Computed values

| formula | case | functional | remark | log10 of the net rate per site in s⁻¹ at 150 °C, for this reaction in the absence of competing ones | log10 of the net rate per site in s⁻¹ at 250 °C, for this reaction in the absence of competing ones | log10 of the net rate per site in s⁻¹ at 350 °C, for this reaction in the absence of competing ones | log10 of the net rate per site in s⁻¹ at 450 °C, for this reaction in the absence of competing ones |
|---|---|---|---|---|---|---|---|
| a-Si3N4 with an areal density of 4.3 per nm² for NH2 and 4.3 per nm² for NH | reaction HfI4 → HfI3* + I*, 1.16 nm² supercell, gas pressure 10 Pa | transition-state theory on ωB97M-V//r²SCAN+rVV10 | r2SCAN+rVV10 missed its lab check on sticking probabilities; includes a surface proton's move; its edge-sharing tetrahedra may be unusually reactive; one patch of a glass that a learned potential made; the product can fall back, so it assumes a further step that takes 1 s; the saddle may be that of another motion; the slab has a lower form; with estimated vibrations | -10.2 | -6.0 | -3.2 | -1.8 |